Calculated properties

At the LAK level, Ba2ZrTiO6 [I4/mmm] shows a theoretical lowest direct bandgap of 2.991 eV.
According to DFT (PBEsol), NaLiNb2O6 [R3] ((0001) in-plane biaxial strain of +2%) has a theoretical lowest direct bandgap of 3.065 eV.